Formula; Space group; System; Functional; Remark; Result
alpha-quartz SiO2; -; interstitial copper (Cu_i); DFT-HSE06; "a lower state may be missing; this method missed its lab check"; "highest stable charge state 2 e; minimum stable charge state -1 e"
wurtzite CdSe; P63mc; interstitial Zn; r2SCAN+rVV10 with HSE06 band edges; "a further charge may be stable; a lower state may be missing; the guest may have taken a host atom's site"; highest stable charge state 2 e
YAl3N4; Cm, no. 8; yttrium-site silicon (SiY), chemically ordered alloy; DFT-HSE06; this method missed its lab check; "highest stable charge state 1 e; minimum stable charge state 0.00 e"
zircon-type ZrSiO4; -; zirconium-site scandium (ScZr); DD-RSH-CAM; "a further charge may be stable; this method missed its lab check"; "highest stable charge state 1 e; minimum stable charge state -1 e"
β-Si3N4; -; nitrogen-site sulfur (SN), substitutional on Wyckoff letter c (multiplicity 2), silicon coordination number 3, mean neighbour distance 1.73 Å; r2SCAN with HSE06 band edges; this method missed its lab check; "highest stable charge state 1 e; minimum stable charge state -1 e"
wurtzite AlN; P63mc, no. 186; aluminum-site erbium (ErAl); r2SCAN with HSE06 band edges; -; "highest stable charge state 1 e; minimum stable charge state 0.00 e"
ferroelectric LiTaO3; R3c; Mg on Li's site; DFT-HSE06; "a further charge may be stable; this method missed its lab check"; "highest stable charge state 1 e; minimum stable charge state 0.00 e"
In3AlAs4; P-43m; interstitial Cl, an ordered alloy; DFT-HSE06; "a lower state may be missing; this method missed its lab check"; "highest stable charge state 1 e; minimum stable charge state -1 e"
InAl7N8; Cm; La on Al's site, an ordered alloy, on the 2a site with 4 N neighbours at a mean 1.91 Å; DFT-HSE06; -; "highest stable charge state 1 e; minimum stable charge state 0.00 e"
N on Se's site beside N on Se's site in the same plane in free-standing monolayer 2H-WSe2; -; -; DFT-HSE06; -; "most positive stable charge state 0.00 e; lowest stable charge state -2 e"
ordered Ge0.25Si0.75; P-4m2, no. 115; silicon-site yttrium (YSi), ordered alloy, Wyckoff position 2g with 2 Si and 2 Ge neighbors at an average distance of 2.38 Å; r2SCAN with HSE06 band edges; this method missed its lab check; "highest stable charge state 1 e; minimum stable charge state -1 e"
monoclinic HfO2; -; hafnium-site ruthenium (RuHf); DD-RSH-CAM; "the carriers may be the host's own; a charge may not be stable; a further charge may be stable"; highest stable charge state 3 e
β-Ga2O3; -; gallium-site boron (BGa), 4i Wyckoff site, 4 O neighbours, mean distance 1.85 Å; DFT-HSE06; "the carriers may be the host's own; a charge may not be stable"; highest stable charge state 2 e
α-GeTe; R3m; Ni on Ge's site; r2SCAN+rVV10 with HSE06 band edges; "a charge may not be stable; a further charge may be stable; this method missed its lab check"; "highest stable charge state 0.00 e; minimum stable charge state -2 e"
α-Al2O3; R-3c; interstitial P; DFT-HSE06; "a lower state may be missing; this method missed its lab check"; "highest stable charge state 5 e; minimum stable charge state -3 e"
alpha-AlF3; -; aluminum-site carbon (CAl); DD-RSH-CAM; this method missed its lab check; "highest stable charge state 1 e; minimum stable charge state -3 e"
polar orthorhombic ZrO2; -; interstitial aluminum (Al_i); r2SCAN with HSE06 band edges; "a lower state may be missing; a further charge may be stable"; "highest stable charge state 3 e; minimum stable charge state -1 e"
B4C; Cm, no. 8; interstitial titanium (Ti_i); DD-RSH-CAM; "a lower state may be missing; a charge may not be stable; this method missed its lab check"; highest stable charge state 4 e
h-BN; P63/mmc, no. 194; interstitial phosphorus (P_i); DD-RSH-CAM; "a lower state may be missing; a further charge may be stable; this method missed its lab check"; "highest stable charge state 3 e; minimum stable charge state -2 e"
4H-SiC; P63mc; Cu on C's site, on the 2a site with 4 Si neighbours at a mean 1.89 Å; r2SCAN with HSE06 band edges; "a further charge may be stable; this method missed its lab check"; highest stable charge state 3 e
carbon interstitial embedded in the layer of an unsupported 1T-SnS2 monolayer; -; -; dielectric-dependent range-separated hybrid r2SCAN; a charge is only barely stable; "most positive stable charge state 2 e; lowest stable charge state -2 e"
rutile SnO2; P42/mnm; Al on Sn's site; r2SCAN with HSE06 band edges; "a further charge may be stable; this method missed its lab check"; "highest stable charge state 1 e; minimum stable charge state -1 e"
2H-MoSe2; P63/mmc; Si on Se's site; DFT-HSE06; a further charge may be stable; highest stable charge state 0.00 e
α-quartz GeO2; -; germanium-site indium (InGe); DD-RSH-CAM; this method missed its lab check; "highest stable charge state 3 e; minimum stable charge state -1 e"